Computed values

Crystal & Space group & System & lab value & Method & Remark & Result \\
\hline
MnAgAu2S4 & I-42m & - & - & WC & - & density of electronic states g(E) within roughly 0.4 eV on either side of the Fermi level 0.462 states/eV per atom; spin polarization P close to the Fermi level 48.10 %; largest single-site spin moment (m_max) 2.092 μ_B \\
Rb3K3Hg3Te2Se & Imm2 & at 2 GPa & - & M08-HX & - & calculated smallest valence-to-conduction band gap at the same k-point 4.533 eV \\
cesium lead bismuth bromide CsPbBiBr6 & P312, No. 149 & - & - & PET-MAD-S 1.6 (machine-learned potential) & - & elastic stiffness constant C44 5.39 GPa; Voigt-Reuss-Hill Poisson ratio ν_VRH 0.383; speed of sound (longitudinal, polycrystalline) 1.807 km/s; transverse wave speed cT in a polycrystalline solid 0.786 km/s; ΘD (elastic) 74.34 K \\
RuMoSi4C6 & P3m1, No. 156 & - & - & PBEsol & - & frequency of the lowest Γ-point optical mode (negative values denote imaginary frequencies) 65.62 cm^-1 \\
SnGeSi6 & Pm & +0.75% shear strain between [100] and [001] & - & CHGNet 0.3.0 (machine-learned potential) & - & frequency of the lowest Γ-point optical mode (negative values denote imaginary frequencies) 44.98 cm^-1 \\
barium magnesium zirconium selenide BaMgZrSe4 & P4/nbm, No. 125 & - & - & HSE06 & - & calculated energy gap 3.32 eV \\
Ti-Fe-Ni-Al compound TiFeNiAl & F-43m, No. 216 & - & - & HSEsol & doubtful & calculated energy gap 0.00 eV \\
MgSc2GeO6 & R3, No. 146 & lattice fixed to that of MgSc2SnO6 & - & HSE06 & - & calculated energy gap 5.52 eV \\
ordered Zn0.25Hg0.75S & Amm2, No. 38 & - & - & PET-MAD-S 1.6 (machine-learned potential) & - & frequency of the lowest Γ-point optical mode (negative values denote imaginary frequencies) 11.92 cm^-1 \\
ordered Sc0.5Ga0.5N & Cm, No. 8 & - & - & rVV10 & - & calculated smallest valence-to-conduction band gap at the same k-point 1.835 eV \\
Nb-W compound Nb3W5 & Im-3m, No. 229 & - & - & PBEsol & - & Voigt-Reuss-Hill Poisson ratio ν_VRH 0.315; speed of sound (longitudinal, polycrystalline) 5.234 km/s; transverse wave speed cT in a polycrystalline solid 2.719 km/s; ΘD (elastic) 357.6 K \\
SnBr2I2 & C2/c, No. 15 & under an applied pressure of 4.5 GPa & - & rVV10 & - & calculated smallest valence-to-conduction band gap at the same k-point 1.170 eV \\
magnesium metasilicate (MgSiO3) & R32, No. 155 & under an applied pressure of 6 GPa & MgSiO3 (enstatite, Pbca) at ambient pressure: band gap 8.8 eV (300 K, normal-incidence specular reflectance) & PBEsol & - & calculated energy gap 5.34 eV \\
lanthanum indium selenide LaInSe2 & Pmn2_1, No. 31 & - & - & PBEsol & without LO-TO splitting & highest optical phonon frequency at Γ 197 cm^-1 \\
BaCdAsH & P4/nmm, No. 129 & - & - & PBEsol & - & V/N 22.0 Å³ per atom \\
yttrium vanadium boride YVB4 & P6/mmm, No. 191 & - & - & PBEsol & - & electron-phonon resistivity at 300 K 10.5 micro-ohm cm \\
wolframite-type MgWO4 & P2/c & - & band gap 4.06 eV (wolframite, direct, optical absorption) & optB88-vdW & - & calculated smallest valence-to-conduction band gap at the same k-point 3.576 eV \\
Ba2ZnO2Cl2 & C2/m & - & - & HISS+SOC & - & calculated energy gap 6.29 eV \\
zirconium copper germanide Zr2CuGe & P4/mmm, No. 123 & - & - & PBEsol & - & bulk modulus K 130 GPa \\
GaAl2PBi2 & P3m1, No. 156 & - & - & HSEsol & - & calculated energy gap 0.00 eV \\
Ta-Nb-Ru compound TaNbRu & Fmm2, No. 42 & - & - & rev-vdW-DF2 & doubtful: it includes the strain energy of another functional's geometry & energy of mixing ΔE_mix (reference states: Ta2Ru and Nb2Ru, both in space group I4/mmm) -2.964 meV/atom \\
RuGeSi & P-62m, No. 189 & - & - & PET-OMat-S (machine-learned potential) & without LO-TO splitting & highest optical phonon frequency at Γ 375 cm^-1 \\
Tl6AsPO8 & P3, No. 143 & - & - & PBEsol & - & formation energy per atom -1.30 eV/atom \\
magnesium lithium tin telluride MgLi2SnTe4 & I-4, No. 82 & - & - & HSE06 & - & formation energy per atom -0.79 eV/atom \\